monoclinic Na$_{2}$Ag$_{3}$F$_{4}$Br (#8)
functional: DFT (PBEsol)
volume: 16.1 A^3/atom

tetragonal intermetallic MgZn$_{3}$Zr$_{4}$Rh$_{4}$ (#107)
functional: HSEsol
D(E) averaged from about 0.4 eV below to about 0.4 eV above E$_{F}$: 0.431 states/eV per atom
E$_{mix}$ (ref. MgZrRh and ZnZrRh, both P4/nmm): -0.928 meV/atom

KNa2BP2 (I4/mmm)
functional: DFT (r2SCAN)
calculated direct gap E$_{g}$,dir: 2.193 eV

Sc4AlN5 (I4/m)
functional: DFT (r2SCAN)
remark: without LO-TO splitting
top zone-centre optical mode: 609 cm^-1